First-principles data

compound, functional, remark, hole eff. mass (directional harmonic avg.) [m0]
cubic barium difluoride, PBEsol+D3(BJ), doubtful, 3.329